Crystal & Space group & System & Method & Remark & Result \\
\hline
TiRuAl$_5$ & P4/mmm & -3% isotropic strain within the (001) plane & DFT-PBEsol & - & density of states within about 0.2 eV of the Fermi energy 0.371 states/eV per atom; strain energy 20.35 meV atom⁻¹; average in-plane stress (tensile positive) -7.012 GPa \\
MgHfPtZn & P4$_2$/mmc & +3.6% isotropic strain within the (001) plane & LDA (VWN) & - & density of states within about 0.2 eV of the Fermi energy 0.448 states/eV per atom \\
Co7PtNi2 & P3m1 & - & MVS & - & density of states within about 0.2 eV of the Fermi energy 0.772 states/eV per atom; spin polarization P close to the Fermi level -67.12 %; maximum local spin moment 1.971 Bohr magnetons \\
MgTaCo$_2$ & Fm$\bar{3}$m & - & MS1 & - & density of states within about 0.2 eV of the Fermi energy 0.380 states/eV per atom; Fermi-surface average of v$_F$ 4.390 10⁵ m/s; spin polarization P close to the Fermi level 78.48 %; maximum local spin moment 0.854 Bohr magnetons \\
MnIr$_2$ & Cmcm & - & DFT (LDA) & not the ground state; doubtful & density of states within about 0.2 eV of the Fermi energy 0.983 states/eV per atom \\
TiPd2Al & P63/mmc & - & DFT-PBEsol & - & density of states within about 0.2 eV of the Fermi energy 0.729 states/eV per atom \\
Ta$_3$W$_2$CN$_4$ & P3m1 & at the lattice parameters of Ta$_3$Zr$_2$CN$_4$ & hybrid DFT (HSE06) & - & density of states within about 0.2 eV of the Fermi energy 0.165 states/eV per atom \\
Sc$_3$BiSe$_2$ & Immm & - & DFT-PBEsol & - & density of states within about 0.2 eV of the Fermi energy 0.535 states/eV per atom \\
MoFe$_5$ & P$\bar{6}$2m & - & optB88-vdW & - & density of states within about 0.2 eV of the Fermi energy 1.155 states/eV per atom; spin polarization P close to the Fermi level -3.52 %; maximum local spin moment 0.417 Bohr magnetons \\
W$_6$PtRh & P4/mmm & +2% [001] uniaxial strain, lateral dimensions fixed & DFT-PBEsol & - & density of states within about 0.2 eV of the Fermi energy 0.899 states/eV per atom; strain energy 7.308 meV atom⁻¹; uniaxial stress σ (positive in tension) 7.663 GPa \\
Ca$_2$IrGaO$_6$ & C2/m & +0.75% isotropic strain within the (010) plane & DFT (r2SCAN) & - & density of states within about 0.2 eV of the Fermi energy 0.382 states/eV per atom; spin polarization P close to the Fermi level -97.81 %; maximum local spin moment 1.114 Bohr magnetons; strain energy 1.192 meV atom⁻¹; average in-plane stress (tensile positive) 2.394 GPa \\
ordered Mo$_2$In$_{0.5}$Al$_{0.5}$C & P$\bar{6}$m2 & - & MS2 & - & density of states within about 0.2 eV of the Fermi energy 0.568 states/eV per atom \\